DFT results

Br1 Cl1 Cu1 Li1(11-20) surface (P3m1), 11.6 Å thick film by PBEsol => surface energy 0.04 J m⁻²
As2 In3 P1(100) surface (I-4m2), 8.5 Å thick film by revTPSS (remark: doubtful: it includes the strain energy of another functional's geometry) => surface energy 0.49 J m⁻²
Al2 Ga1 Li3 O6(100) surface (C2/m), 8.7 Å thick film by PBEsol => surface energy 2.09 J m⁻²
trirutile MgTa2O6(100) surface, 4.8 Å thick film by MACE-MPA-0 (machine-learned potential) => surface energy 0.96 J m⁻²
F4 Li1 V1(110) surface (I41/a), 3.4 Å thick film by PBEsol => surface energy 0.06 J m⁻²
Mg1 O1(110) surface (Fm-3m), 11.9 Å thick film by PET-OMat-S (machine-learned potential) => surface energy 2.16 J m⁻²; vs measured: Mg1 O1 (Fm-3m): mean surface energy 1.2 J/m² (approximate)
Mg1 O2 Zn1(11-20) surface (P3m1), 4.9 Å thick film by PBE (remark: doubtful: it includes the strain energy of another functional's geometry) => surface energy 1.33 J m⁻²
Al1 Ga2 P3(100) surface (I-4m2), 5.8 Å thick film by r²SCAN (remark: doubtful: it includes the strain energy of another functional's geometry) => surface energy 1.01 J m⁻²